Computed values

TiCoTe<sub>4</sub> [P2/m] | r2SCAN+rVV10 | layer exfoliation energy: 20.9 meV/Å^2 | E<sub>exfol</sub>/atom: 83 meV atom⁻¹ | monolayer DOS at E<sub>F</sub>: 0.36 per eV per atom | work function of the layer: 5.01 eV | monolayer thickness between outermost atomic centers: 3.41 angstrom
BiLiO<sub>2</sub> [Ibam] | r2SCAN+rVV10 | layer exfoliation energy: 30.3 meV/Å^2 | E<sub>exfol</sub>/atom: 47 meV atom⁻¹ | monolayer E<sub>vac</sub> − E<sub>VBM</sub>: 5.31 eV | monolayer electron affinity χ: 2.33 eV
Co<sub>3</sub>Sr<sub>2</sub> [P-3m1] | r2SCAN+rVV10 | layer exfoliation energy: 54.8 meV/Å^2 | E<sub>exfol</sub>/atom: 156 meV atom⁻¹ | monolayer DOS at E<sub>F</sub>: 0.63 per eV per atom | work function of the layer: 2.95 eV | monolayer total magnetic moment: 5.02 μB per formula unit
GaRuSr<sub>2</sub> [R3m] | r2SCAN+rVV10 | layer exfoliation energy: 41.1 meV/Å^2 | E<sub>exfol</sub>/atom: 162 meV atom⁻¹ | monolayer DOS at E<sub>F</sub>: 0.55 per eV per atom | work function of the layer: 2.81 eV | monolayer total magnetic moment: 0.43 μB per formula unit
TaCo<sub>2</sub>Te<sub>2</sub> [Pnma] | r2SCAN+rVV10 | layer exfoliation energy: 23.5 meV/Å^2 | E<sub>exfol</sub>/atom: 51 meV atom⁻¹ | monolayer DOS at E<sub>F</sub>: 0.29 per eV per atom | work function of the layer: 4.39 eV | monolayer thickness between outermost atomic centers: 5.86 angstrom
Bi<sub>2</sub>Se [P-3m1] | r2SCAN+rVV10 | layer exfoliation energy: 35.6 meV/Å^2 | E<sub>exfol</sub>/atom: 46 meV atom⁻¹ | monolayer DOS at E<sub>F</sub>: 0.43 per eV per atom | work function of the layer: 4.57 eV | monolayer thickness between outermost atomic centers: 21.87 angstrom
Ge2O3(SO4) [Pmn21] | r2SCAN+rVV10 | layer exfoliation energy: 12.6 meV/Å^2 | E<sub>exfol</sub>/atom: 31 meV atom⁻¹ | monolayer E<sub>vac</sub> − E<sub>VBM</sub>: 9.30 eV | monolayer electron affinity χ: 5.01 eV | monolayer thickness between outermost atomic centers: 7.57 angstrom
RuTlBr<sub>6</sub> [C2/m] | r2SCAN+rVV10 | layer exfoliation energy: 15.7 meV/Å^2 | E<sub>exfol</sub>/atom: 82 meV atom⁻¹ | monolayer E<sub>vac</sub> − E<sub>VBM</sub>: 6.09 eV | monolayer electron affinity χ: 5.59 eV
BiSiTe<sub>3</sub> [P-31m] | r2SCAN+rVV10 | layer exfoliation energy: 15.7 meV/Å^2 | E<sub>exfol</sub>/atom: 72 meV atom⁻¹ | exfoliation energy E<sub>exf</sub> referenced to a more stable stacking sequence: 16.0 meV/Å^2
CoSeI [Pmmn] | r2SCAN+rVV10 | layer exfoliation energy: 18.4 meV/Å^2 | E<sub>exfol</sub>/atom: 52 meV atom⁻¹ | monolayer DOS at E<sub>F</sub>: 0.23 per eV per atom | energy overlap between the valence and conduction bands of a single layer: 0.36 eV | work function of the layer: 5.41 eV
MnLaC [P4/nmm] | r2SCAN+rVV10 | layer exfoliation energy: 82.9 meV/Å^2 | E<sub>exfol</sub>/atom: 161 meV atom⁻¹ | monolayer DOS at E<sub>F</sub>: 0.45 per eV per atom | work function of the layer: 3.40 eV | monolayer total magnetic moment: 2.07 μB per formula unit
CoBr2 [P-3m1] | r2SCAN+U+rVV10 | layer exfoliation energy: 13.9 meV/Å^2 | E<sub>exfol</sub>/atom: 56 meV atom⁻¹ | monolayer E<sub>vac</sub> − E<sub>VBM</sub>: 7.05 eV | monolayer electron affinity χ: 4.39 eV